{"compound": "bare Cu(100)", "system": "reaction [C4H9S]* + HfCl4 → Cl* + [C4H9S]HfCl3 at a full inhibitor layer of butanethiol (bound by BuSH → C4H9S* + ½ H2; 5.9 per nm²), less one molecule per cell,, 1.01 nm² cell, gas at 10 Pa", "method": "transition-state theory on rev-vdW-DF2//r2SCAN+rVV10", "remark": "not checked against measurements; from a constrained structure, not a true saddle; the reference layer relaxed to a lower form; the top may be a constrained point on the way into the layer; with estimated vibrations", "Arrhenius activation energy of the reaction from the adsorbed state (250 °C) [eV]": 0.93, "log10 of the rate constant of the reaction from the adsorbed state in s⁻¹ (250 °C)": 4.4, "log10 of the reverse rate constant in s⁻¹ (250 °C)": 7.8, "log10 of the reaction probability per collision (250 °C)": -9.5}
{"compound": "Mo (110), bare", "system": "reaction InCp → In* + C5H5* (InCp = (cyclopentadienyl)indium) at a full inhibitor layer of aniline (bound by aniline → C6H6N* + ½ H2; 2.6 per nm²), less one molecule per cell,, cell footprint 1.54 nm², gas pressure set to 10 Pa", "method": "transition-state theory on optB88-vdW//r2SCAN+rVV10", "remark": "not checked against measurements; with estimated vibrations", "Arrhenius activation energy of the reaction from the adsorbed state (250 °C) [eV]": 0.61, "log10 of the rate constant of the reaction from the adsorbed state in s⁻¹ (250 °C)": 7.3, "log10 of the reverse rate constant in s⁻¹ (250 °C)": 9.1, "log10 of the forward rate per site in s⁻¹, ignoring the reverse reaction (250 °C)": 4.2}
{"compound": "TiN(111) terminated by a full O overlayer where the next N plane would sit, with one H per three O", "system": "reaction O-H* + HfCl4 → O-HfCl3* + HCl at a full inhibitor layer of 3-hexyne (bound by hexyne + H* → C6H11*; 3.1 per nm²), less one molecule per cell,, cell footprint 1.62 nm², gas pressure set to 10 Pa", "method": "transition-state theory on rev-vdW-DF2//r2SCAN+rVV10", "remark": "not checked against measurements; the top may be a constrained point on the way into the layer; with estimated vibrations", "Arrhenius activation energy of the reaction from the adsorbed state (250 °C) [eV]": 0.56, "log10 of the rate constant of the reaction from the adsorbed state in s⁻¹ (250 °C)": 5.5, "log10 of the reverse rate constant in s⁻¹ (250 °C)": 3.9, "log10 of the reaction probability per collision (250 °C)": -7.7}
{"compound": "amorphous MoO3 with 4.1 OH per nm² (a model of molybdenum's native oxide), carrying the product of Ru(dmbd)(CO)3 → Ru(dmbd)(CO)2* + CO", "system": "reaction Ru(dmbd)(CO)2* + H2 → RuH(dmbd)(CO)2* + H* (with that H on an atom that held the fragment), cell footprint 1.46 nm², gas pressure set to 10 Pa", "method": "transition-state theory on rev-vdW-DF2//r2SCAN+rVV10", "remark": "not checked against measurements; from a constrained structure, not a true saddle; its electronic state is in doubt; one patch of a glass that a learned potential made; the adsorbed and transition states count from slightly different forms of the surface; the precursor's own reaction is doubtful; the reference surface relaxed to a lower form; with estimated vibrations", "Arrhenius activation energy of the reaction from the adsorbed state (250 °C) [eV]": 0.59, "log10 of the rate constant of the reaction from the adsorbed state in s⁻¹ (250 °C)": 7.9}
{"compound": "Si(110) slab with one H adsorbed on each Si atom of the top layer", "system": "reaction Si-H* + GeCl4 → Si-Cl* + GeHCl3, cell footprint 1.25 nm², gas pressure set to 10 Pa", "method": "transition-state theory on HSE06-D3(BJ)//r2SCAN+rVV10", "remark": "r2SCAN+rVV10 missed its lab check on sticking probabilities", "Arrhenius activation energy of the reaction from the adsorbed state (250 °C) [eV]": 1.73, "log10 of the rate constant of the reaction from the adsorbed state in s⁻¹ (250 °C)": -4.6, "log10 of the reverse rate constant in s⁻¹ (250 °C)": -9.2, "log10 of the reaction probability per collision (250 °C)": -17.3}
{"compound": "wurtzite-type CoO(0001) surface with a bridging OH coverage of 5.7 nm⁻² (model of the native oxide of Co)", "system": "reaction O-H* + HfCp2Me2 → O-Hf(C5H5)2Me* + CH4 (HfCp2Me2 = bis(cyclopentadienyl)dimethylhafnium), cell footprint 1.40 nm², gas pressure set to 10 Pa", "method": "transition-state theory on optB88-vdW//r2SCAN+rVV10", "remark": "r2SCAN+rVV10 missed its lab check on sticking probabilities; an approximate top, which may be no true saddle; the saddle covers only part of the step; this method nearly closes the oxide's gap", "Arrhenius activation energy of the reaction from the adsorbed state (250 °C) [eV]": 0.40, "log10 of the rate constant of the reaction from the adsorbed state in s⁻¹ (250 °C)": 7.5, "log10 of the reverse rate constant in s⁻¹ (250 °C)": -6.8, "log10 of the reaction probability per collision (250 °C)": -2.7}
{"compound": "Ru (0001), bare", "system": "reaction AlEt3 → AlEt2* + Et* (AlEt3 = triethylaluminium) at a full inhibitor layer of butanethiol (bound by BuSH → C4H9S* + ½ H2; 5.7 per nm²), less one molecule per cell,, cell footprint 1.57 nm², gas pressure set to 10 Pa", "method": "transition-state theory on optB88-vdW//r2SCAN+rVV10", "remark": "not checked against measurements; from a constrained structure, not a true saddle; the top may be a constrained point on the way into the layer; with estimated vibrations", "Arrhenius activation energy of the reaction from the adsorbed state (250 °C) [eV]": 0.73, "log10 of the rate constant of the reaction from the adsorbed state in s⁻¹ (250 °C)": 4.1, "log10 of the reverse rate constant in s⁻¹ (250 °C)": 7.8, "log10 of the forward rate per site in s⁻¹, ignoring the reverse reaction (250 °C)": -3.7}
{"compound": "W (110), bare", "system": "reaction MoO2Cl2 → MoOCl2* + O* at a full inhibitor layer of butanethiol (bound by BuSH → C4H9S* + ½ H2; 6.1 per nm²), less one molecule per cell,, cell footprint 1.48 nm², gas pressure set to 10 Pa", "method": "transition-state theory on rev-vdW-DF2//r2SCAN+rVV10", "remark": "not checked against measurements; from a constrained structure, not a true saddle; the adsorbed precursor is ionized, so this holds only at about one per cell; the rate leaves out the wait in a deeper state, so may be far too fast; the reference layer relaxed to a lower form; the top may be a constrained point on the way into the layer; with estimated vibrations", "Arrhenius activation energy of the reaction from the adsorbed state (400 °C) [eV]": 0.37, "log10 of the rate constant of the reaction from the adsorbed state in s⁻¹ (400 °C)": 9.4}
{"compound": "amorphous SiO2 with 4.1×10¹⁴ OH/cm²", "system": "reaction OH* + Si(OH)(OtBu)3 → C12H27O4Si* + H2O (Si(OH)(OtBu)3 = tris(tert-butoxy)(hydroxy)silane) at a full inhibitor layer of (dimethylamino)trimethylsilane (bound by SiMe3(NMe2) + H* → SiC3H9* + C2H7N; 2.8 per nm²), less one molecule per cell,, cell footprint 1.45 nm², gas pressure set to 10 Pa", "method": "transition-state theory on rev-vdW-DF2//r2SCAN+rVV10", "remark": "not checked against measurements; one patch of a glass that a learned potential made; the slab has a lower form; with estimated vibrations", "Arrhenius activation energy of the reaction from the adsorbed state (250 °C) [eV]": 1.51, "log10 of the rate constant of the reaction from the adsorbed state in s⁻¹ (250 °C)": -2.1, "log10 of the reverse rate constant in s⁻¹ (250 °C)": 8.5, "Arrhenius activation energy of desorption of the gaseous product (250 °C) [eV]": 0.18, "log10 of the rate constant of desorption of the gaseous product in s⁻¹ (250 °C)": 10.4, "log10 of the reaction probability per collision (250 °C)": -14.5}
{"compound": "amorphous HfO2 with 6.7×10¹⁴ OH/cm²", "system": "reaction C8H17S* + H2O → OctSH + OH* at a full inhibitor layer of 1-octanethiol (bound by OctSH + OH* → C8H17S* + H2O; 4.2 per nm²), cell footprint 1.19 nm², gas pressure set to 10 Pa", "method": "transition-state theory on HSE06-D3(BJ)//r2SCAN+rVV10", "remark": "r2SCAN+rVV10 missed its lab check on layers' densities and losses; one patch of a glass that a learned potential made", "Arrhenius activation energy of the reaction from the adsorbed state (250 °C) [eV]": 0.78, "log10 of the rate constant of the reaction from the adsorbed state in s⁻¹ (250 °C)": 5.1, "log10 of the reverse rate constant in s⁻¹ (250 °C)": 2.5, "Arrhenius activation energy of desorption of the gaseous product (250 °C) [eV]": 1.53, "log10 of the rate constant of desorption of the gaseous product in s⁻¹ (250 °C)": 5.6, "log10 of the reaction probability per collision (250 °C)": -2.9}
{"compound": "hydroxylated monoclinic ZrO2(-111) facet bearing 4.5 bridging OH groups per square nanometer", "system": "reaction C2H5O* + H2 → EtOH + H* at a full inhibitor layer of ethanol (bound by EtOH + OH* → C2H5O* + H2O; 4.5 per nm²), cell footprint 1.33 nm², gas pressure set to 10 Pa", "method": "transition-state theory on r2SCAN+rVV10", "remark": "this method missed its lab check on layers' densities and losses", "Arrhenius activation energy of the reaction from the adsorbed state (250 °C) [eV]": 1.30, "log10 of the prefactor of the reaction from the adsorbed state in s⁻¹ (250 °C)": 11.0, "log10 of the rate constant of the reaction from the adsorbed state in s⁻¹ (250 °C)": -1.5, "log10 of the reverse rate constant in s⁻¹ (250 °C)": 10.2, "Arrhenius activation energy of desorption of the gaseous product (250 °C) [eV]": 1.03, "log10 of the prefactor of desorption of the gaseous product in s⁻¹ (250 °C)": 16.9}
{"compound": "amorphous Si3N4 with 4.3 F and 4.3 NH per nm²", "system": "reaction N-H* + Ru(EtCp)2 → N-Ru(EtCp)* + EtCpH (Ru(EtCp)2 = bis(ethylcyclopentadienyl)ruthenium), 1.16 nm² cell, gas at 10 Pa", "method": "transition-state theory on rev-vdW-DF2//r2SCAN+rVV10", "remark": "this method missed its lab check on sticking probabilities; crowded by its periodic images; its edge-sharing tetrahedra may be unusually reactive; one patch of a glass that a learned potential made; the slab has a lower form", "Arrhenius activation energy of the reaction from the adsorbed state (250 °C) [eV]": 2.33, "log10 of the rate constant of the reaction from the adsorbed state in s⁻¹ (250 °C)": -9.6, "log10 of the forward rate per site in s⁻¹, ignoring the reverse reaction (250 °C)": -16.4}